According to PBEsol, a Cr_{Ti} center in ilmenite-type MgTiO₃ (1 of 8 replaced) has a net spin moment of the cell of 2 μB and a largest spin moment on one atom of 1.646 μB.

At the r2SCAN level, Pd substituting for B in BN (space group F-43m) (1 in 27) shows a net spin moment of the cell of 3 μB.

According to WC, a Si_{O} center (site 1 of 3) in Sr₂SnO₄ (space group P4₂/ncm) (1 of 16 replaced) (remark: doubtful: the moment doesn't fit the electron count, so bands are partly filled on this k-mesh) has a net spin moment of the cell of 1.372 μB and a largest spin moment on one atom of 0.655 μB.

At the vdW-DF-C09 level, a Cd_{Ga} center (site 2 of 2) in Rb₂LiGaF₆ (space group R-3m) (1 of 4 replaced) shows a net spin moment of the cell of 1 μB and a largest spin moment on one atom of 0.174 μB.

At the r2SCAN level, a neutral Fᵢ center in Sr₃NiPtO₆ (space group R-3c) (44-atom host supercell) shows a net spin moment of the cell of 8.999 μB and a largest spin moment on one atom of 1.717 μB.

According to HSE06, Mo substituting for Ta in K2TaRuO6 (space group Fm-3m) (1 in 4) (remark: not the ground state; doubtful) has a net spin moment of the cell of 5 μB and a largest spin moment on one atom of 1.972 μB.

At the LDA level, Mn substituting for Sn in ZnSnSb2 (space group I-42d) (10% Mn) (remark: doubtful: the moment doesn't fit the electron count, so bands are partly filled on this k-mesh) shows a net spin moment of the cell of 3.886 μB and a largest spin moment on one atom of 4.110 μB.

According to r2SCAN+rVV10, a neutral Mg vacancy (next to 4 S) in Mg2Zn2S3Se (space group Pm) (32-atom cell) has a net spin moment of the cell of 1.926 μB and a largest spin moment on one atom of 0.279 μB.